Calculated properties

Within DFT-r2SCAN, ClH2O6RbSe2Zn (P2/c, No. 13) is found to have an isochoric specific heat capacity (298 K) of 0.519 J g⁻¹ K⁻¹.